Sc2SbTe (R3m)
functional: r²SCAN+rVV10
PDOS(E_F) of scandium 3d orbitals per eV per atom of Sc: 1.32
PDOS(E_F) of antimony 5s orbitals per eV per atom of Sb: 0.004
PDOS(E_F) of antimony 5p orbitals per eV per atom of Sb: 0.052
PDOS(E_F) of tellurium 5s orbitals per eV per atom of Te: 0.004
PDOS(E_F) of tellurium 5p orbitals per eV per atom of Te: 0.048

Ag4Au3Sn2 (C2/m)
functional: DFT (r2SCAN)
PDOS(E_F) of silver 4d orbitals per eV per atom of Ag: 0.043
PDOS(E_F) of gold 5d orbitals per eV per atom of Au: 0.074
PDOS(E_F) of tin 5s orbitals per eV per atom of Sn: 0.098
PDOS(E_F) of tin 5p orbitals per eV per atom of Sn: 0.47

TiIrZn3 (P21/m)
functional: DFT (r2SCAN)
PDOS(E_F) of titanium 3d orbitals per eV per atom of Ti: 0.75
PDOS(E_F) of iridium 5d orbitals per eV per atom of Ir: 0.21
PDOS(E_F) of zinc 3d orbitals per eV per atom of Zn: 0.008

Co2NiSi (I-4m2)
functional: DFT (r2SCAN)
PDOS(E_F) of cobalt 3d orbitals per eV per atom of Co: 1.02
PDOS(E_F) of nickel 3d orbitals per eV per atom of Ni: 0.39
PDOS(E_F) of silicon 3p orbitals per eV per atom of Si: 0.26

ReBe2 (P63/mmc)
functional: DFT (r2SCAN)
PDOS(E_F) of rhenium 5d orbitals per eV per atom of Re: 0.73

Ni4Co2PdSe12 (C2/m)
functional: r²SCAN+rVV10
PDOS(E_F) of nickel 3d orbitals per eV per atom of Ni: 0.37
PDOS(E_F) of cobalt 3d orbitals per eV per atom of Co: 0.40
PDOS(E_F) of palladium 4d orbitals per eV per atom of Pd: 0.41
PDOS(E_F) of selenium 4p orbitals per eV per atom of Se: 0.39

ScNiCuGa (F-43m)
functional: DFT (r2SCAN)
PDOS(E_F) of scandium 3d orbitals per eV per atom of Sc: 0.71
PDOS(E_F) of nickel 3d orbitals per eV per atom of Ni: 0.59
PDOS(E_F) of copper 3d orbitals per eV per atom of Cu: 0.16
PDOS(E_F) of gallium 4s orbitals per eV per atom of Ga: 0.027
PDOS(E_F) of gallium 4p orbitals per eV per atom of Ga: 0.45

ScMg2Hf (P4mm)
functional: DFT (r2SCAN)
PDOS(E_F) of scandium 3d orbitals per eV per atom of Sc: 0.49
PDOS(E_F) of hafnium 5d orbitals per eV per atom of Hf: 0.40

Co2Pd (I4/mmm)
functional: DFT (r2SCAN)
PDOS(E_F) of cobalt 3d orbitals per eV per atom of Co: 0.67
PDOS(E_F) of palladium 4d orbitals per eV per atom of Pd: 0.36

Y7Fe4C9 (C2/m)
functional: DFT (r2SCAN)
PDOS(E_F) of yttrium 4d orbitals per eV per atom of Y: 0.18
PDOS(E_F) of iron 3d orbitals per eV per atom of Fe: 0.22
PDOS(E_F) of carbon 2p orbitals per eV per atom of C: 0.064

Y6In2Ga (P-62m)
functional: DFT (r2SCAN)
PDOS(E_F) of yttrium 4d orbitals per eV per atom of Y: 0.69
PDOS(E_F) of indium 5s orbitals per eV per atom of In: 0.015
PDOS(E_F) of indium 5p orbitals per eV per atom of In: 0.32
PDOS(E_F) of gallium 4s orbitals per eV per atom of Ga: 0.006
PDOS(E_F) of gallium 4p orbitals per eV per atom of Ga: 0.31

Ca2PdSn6 (Amm2)
functional: DFT (r2SCAN)
PDOS(E_F) of calcium 3d orbitals per eV per atom of Ca: 0.32
PDOS(E_F) of palladium 4d orbitals per eV per atom of Pd: 0.18
PDOS(E_F) of tin 5s orbitals per eV per atom of Sn: 0.037
PDOS(E_F) of tin 5p orbitals per eV per atom of Sn: 0.37

MgNi2Ga2 (P-3m1)
functional: DFT (r2SCAN)
PDOS(E_F) of nickel 3d orbitals per eV per atom of Ni: 0.49
PDOS(E_F) of gallium 4s orbitals per eV per atom of Ga: 0.058
PDOS(E_F) of gallium 4p orbitals per eV per atom of Ga: 0.39

HfZr2IrCu2Al3 (Amm2)
functional: DFT (r2SCAN)
PDOS(E_F) of hafnium 5d orbitals per eV per atom of Hf: 1.17
PDOS(E_F) of zirconium 4d orbitals per eV per atom of Zr: 1.17
PDOS(E_F) of iridium 5d orbitals per eV per atom of Ir: 0.43
PDOS(E_F) of copper 3d orbitals per eV per atom of Cu: 0.20
PDOS(E_F) of aluminum 3p orbitals per eV per atom of Al: 0.45

LiCuAu2 (P4/mmm)
functional: DFT (r2SCAN)
PDOS(E_F) of copper 3d orbitals per eV per atom of Cu: 0.098
PDOS(E_F) of gold 5d orbitals per eV per atom of Au: 0.075

Cu4Zn4Ga (I4/mmm)
functional: DFT (r2SCAN)
PDOS(E_F) of copper 3d orbitals per eV per atom of Cu: 0.069
PDOS(E_F) of zinc 3d orbitals per eV per atom of Zn: 0.007
PDOS(E_F) of gallium 4s orbitals per eV per atom of Ga: 0.057
PDOS(E_F) of gallium 4p orbitals per eV per atom of Ga: 0.43

Ti12GaSn3 (Pmmm)
functional: DFT (r2SCAN)
PDOS(E_F) of titanium 3d orbitals per eV per atom of Ti: 0.95
PDOS(E_F) of gallium 4s orbitals per eV per atom of Ga: 0.011
PDOS(E_F) of gallium 4p orbitals per eV per atom of Ga: 0.15
PDOS(E_F) of tin 5s orbitals per eV per atom of Sn: 0.012
PDOS(E_F) of tin 5p orbitals per eV per atom of Sn: 0.16

CaGe3 (R-3m)
functional: DFT (r2SCAN)
PDOS(E_F) of calcium 3d orbitals per eV per atom of Ca: 0.26
PDOS(E_F) of germanium 4s orbitals per eV per atom of Ge: 0.060
PDOS(E_F) of germanium 4p orbitals per eV per atom of Ge: 0.34

ScMgNi10 (Pmmm)
functional: DFT (r2SCAN)
PDOS(E_F) of scandium 3d orbitals per eV per atom of Sc: 0.27
PDOS(E_F) of nickel 3d orbitals per eV per atom of Ni: 0.77

B2 LaMg (Pm-3m)
functional: DFT (r2SCAN)
PDOS(E_F) of lanthanum 5d orbitals per eV per atom of La: 1.67
PDOS(E_F) of lanthanum 4f orbitals per eV per atom of La: 0.12

In5Sn4Bi2 (C2/m)
functional: DFT (r2SCAN)
PDOS(E_F) of indium 5s orbitals per eV per atom of In: 0.11
PDOS(E_F) of indium 5p orbitals per eV per atom of In: 0.28
PDOS(E_F) of tin 5s orbitals per eV per atom of Sn: 0.085
PDOS(E_F) of tin 5p orbitals per eV per atom of Sn: 0.38
PDOS(E_F) of bismuth 6s orbitals per eV per atom of Bi: 0.035
PDOS(E_F) of bismuth 6p orbitals per eV per atom of Bi: 0.47

MnNi4Pt5 (Pmmm)
functional: DFT (r2SCAN)
PDOS(E_F) of manganese 3d orbitals per eV per atom of Mn: 0.33
PDOS(E_F) of nickel 3d orbitals per eV per atom of Ni: 1.26
PDOS(E_F) of platinum 5d orbitals per eV per atom of Pt: 0.54

PbCuHgO4 (Imma)
functional: r²SCAN+U
PDOS(E_F) of lead 6s orbitals per eV per atom of Pb: 0.00
PDOS(E_F) of lead 6p orbitals per eV per atom of Pb: 0.00
PDOS(E_F) of copper 3d orbitals per eV per atom of Cu: 0.016
PDOS(E_F) of mercury 5d orbitals per eV per atom of Hg: 0.003
PDOS(E_F) of oxygen 2p orbitals per eV per atom of O: 0.016

La3Ga8Al3 (Immm)
functional: DFT (r2SCAN)
PDOS(E_F) of lanthanum 5d orbitals per eV per atom of La: 0.33
PDOS(E_F) of lanthanum 4f orbitals per eV per atom of La: 0.10
PDOS(E_F) of gallium 4s orbitals per eV per atom of Ga: 0.051
PDOS(E_F) of gallium 4p orbitals per eV per atom of Ga: 0.16
PDOS(E_F) of aluminum 3p orbitals per eV per atom of Al: 0.14